Computed values

Compound & Space group & Theory & Density of states at the Fermi level [per eV per atom] \\
\hline
TiPd5Au4 & C2/m & r2SCAN meta-GGA & 0.42 \\